Calculated properties

AM05 predicts that BaSrMgS₂Br₂ in Cmcm, orthorhombic (remark: doubtful: it includes the strain energy of another functional's geometry) has an excess enthalpy over a mechanical mixture of I4/mmm Ba₂MgS₂Br₂ and I4/mmm Sr₂MgS₂Br₂ of 3.848 meV per atom.